Calculated properties

At the PBE level, monoclinic TiNb<sub>5</sub>C<sub>3</sub>N<sub>3</sub> (Cm, no. 8) (-2.4% equibiaxial strain in (010), other strain components zero) shows a mean distance to the nearest neighbour of 2.139 Å, a shortest distance from Nb to its first shell of neighbours of 2.101 Å and a longest distance from Nb to its first shell of neighbours of 2.243 Å.

According to PBEsol, a free-standing 2D crystal of NbSe<sub>2</sub> (uniaxial strain ε<sub>yy</sub> = -1.2%, y in-plane and ⊥ shortest lattice vector) has a mean distance to the nearest neighbour of 2.577 Å, a height between the outermost atoms of 3.350 Å, a shortest distance from Nb to its first shell of neighbours of 2.577 Å, a longest distance from Nb to its first shell of neighbours of 2.586 Å and a transverse strain in the plane of 0.468 %.

According to PBE, orthorhombic VFe<sub>6</sub>Co<sub>5</sub> (Cmmm, no. 65) (sheared by +2.25% between the [100] and [010] axes) (remark: doubtful) has a mean distance to the nearest neighbour of 2.455 Å, a shortest distance from Co to its first shell of neighbours of 2.450 Å and a longest distance from Co to its first shell of neighbours of 2.500 Å.

At the PBEsol level, cubic SrTaSbO<sub>6</sub> (F-43m, no. 216) (with the lattice vectors of CaTaSbO<sub>6</sub>) shows a mean distance to the nearest neighbour of 2.047 Å and a mean distance from the Sr site to its 12 nearest neighbours of 2.769 Å.

According to PBEsol, Mo6SnS8 (R-3) (+1.6% uniaxial strain along [0001], other dimensions held) has a mean distance to the nearest neighbour of 2.426 Å, a shortest distance from Mo to its first shell of neighbours of 2.385 Å and a longest distance from Mo to its first shell of neighbours of 2.759 Å.

According to PBEsol, a free-standing 2D crystal of VSnS<sub>4</sub> has a mean distance to the nearest neighbour of 2.402 Å, a height between the outermost atoms of 2.872 Å, a lattice constant a of 3.408 Å, a lattice constant b of 6.213 Å and a mean distance from the S site to its 3 nearest neighbours of 2.467 Å.

According to PBEsol, HfSi (Pnma) (on the lattice of TiSi) has a mean distance to the nearest neighbour of 2.452 Å and a mean distance from the Hf site to its 7 nearest neighbours of 2.606 Å.

At the PBE level, a free-standing 2D crystal of MoReS<sub>4</sub> (with the lattice vectors of MoReSe<sub>4</sub>) shows a mean distance to the nearest neighbour of 2.401 Å, a height between the outermost atoms of 3.071 Å and a mean distance from the S site to its 3 nearest neighbours of 2.420 Å.

At the PBEsol level, tetragonal CsPbBr<sub>2</sub>I (P4/mmm, no. 123) (+1.6% uniaxial deformation along [110], cell otherwise fixed) shows a mean distance to the nearest neighbour of 3.238 Å, a shortest distance from I to its first shell of neighbours of 3.141 Å and a longest distance from I to its first shell of neighbours of 3.141 Å.

According to r²SCAN, Hf2WMoSi8 (Cmm2) (on the lattice of Ta2WMoSi8) has a mean distance to the nearest neighbour of 2.576 Å and a mean distance from the Hf site to its 10 nearest neighbours of 2.685 Å.

According to r²SCAN, rhombohedral Hf<sub>2</sub>ZrSiO<sub>8</sub> (R3m, no. 160) (with the lattice vectors of Hf<sub>2</sub>ZrTiO<sub>8</sub>) has a mean distance to the nearest neighbour of 2.062 Å and a mean distance from the Si site to its 8 nearest neighbours of 2.033 Å.

According to PBEsol, rock-salt TiN (Fm-3m) (+1.5% biaxial strain in the (001) plane, other dimensions held) has a mean distance to the nearest neighbour of 2.102 Å, a shortest distance from Ti to its first shell of neighbours of 2.102 Å and a longest distance from Ti to its first shell of neighbours of 2.134 Å.

At the PBEsol level, a free-standing 2D crystal of Sb<sub>2</sub>SeTe<sub>2</sub> (biaxial in-plane strain ε = +1.6%) shows a mean distance to the nearest neighbour of 2.950 Å, a height between the outermost atoms of 7.109 Å, a shortest distance from Te to its first shell of neighbours of 2.986 Å and a longest distance from Te to its first shell of neighbours of 3.144 Å.

At the r²SCAN level, rhombohedral Zr<sub>2</sub>Ti<sub>2</sub>CN<sub>3</sub> (R-3m, no. 166) (+1.5% equibiaxial strain in (0001), other strain components zero) shows a mean distance to the nearest neighbour of 2.235 Å, a shortest distance from C to its first shell of neighbours of 2.190 Å and a longest distance from C to its first shell of neighbours of 2.190 Å.

According to PBEsol, SnSi11 (P3m1) (on the lattice of GeSi11) has a mean distance to the nearest neighbour of 2.344 Å and a mean distance from the Sn site to its 4 nearest neighbours of 2.491 Å.

At the PBE level, a sheet of V2Se3Te (on the lattice of Mo2Se3Te) shows a mean distance to the nearest neighbour of 2.529 Å, a height between the outermost atoms of 3.455 Å and a mean distance from the V site to its 6 nearest neighbours of 2.553 Å.